Computed values

At the r2SCAN level, Ti6NbIn3 in No. 11 shows a N(EF) of 0.63 per eV per atom.
At the r2SCAN level, Ir2Ga in P2/m shows a N(EF) of 0.44 per eV per atom.